Simulation summary

isotropic Eliashberg theory in r2SCAN run on VMo5B4 (P4/m) finished: r2SCAN-based isotropic Migdal–Eliashberg critical temperature corrected for spin-orbit interaction where applicable = 3.6 K
r2SCAN+DMFT at 600 K with a fixed double counting run on manganese iron silicide Mn5Fe5Si6 (Amm2) finished: visible light transmittance of a 10 nm metal film (DMFT) = 30 %, Eg from paramagnetic DMFT optics = 0.0 eV, optical spectral weight ratio SW_DMFT/SW_band (0.5 eV cutoff) = 105 %, optical absorption coefficient α at λ = 5000 nm (DMFT) = 22.5 per μm, R(5000 nm) from DMFT = 80 %, DMFT solar absorptance of a flat surface = 48.2 %
r2SCAN+rVV10 run on strontium gallium arsenide Sr3Ga2As4 (C2/c) finished: ρ = 4.86 g/cc, energy above the lowest-energy combination of other phases = -7 meV atom⁻¹, atomisation energy per atom = 3.74 eV per atom [measured: density = 4.847 g/cm³ (single crystal, 200 K, calculated from X-ray cell)]
r2SCAN+rVV10 run on orthorhombic perovskite HoGaO3 finished: rigidity modulus = 99 GPa, Young's modulus (Y) = 256 GPa
r2SCAN meta-GGA run on ordered Hf2Cd0.5Zn0.5 (Cmmm) finished: rigidity modulus = 57 GPa, Young's modulus (Y) = 146 GPa
r2SCAN meta-GGA run on strontium silver zirconium sulfide Sr2Ag2ZrS5 (C2/m) finished: calculated energy gap = 0.61 eV
AMSET without the carriers' screening of phonons (r2SCAN's bands fitted to HSE06's, with spin-orbit coupling) run on Cu2In2Te3S (C2) finished: n-type Seebeck coefficient S (10¹⁹ cm⁻³, 600 K, AMSET) = -138 uV/K, Fröhlich scattering rate for electrons in the pristine material at 600 K = 26.2 per ps, Fröhlich scattering fraction for electrons in the impurity-free crystal at 600 K = 93 %, electrical conductivity at an electron concentration of 10¹⁹ cm⁻³ and 600 K (AMSET) = 438 S/cm
r2SCAN meta-GGA run on gallium ruthenium oxide GaRuO4 (P21/c) finished: volume per atom = 10.3 Å3/atom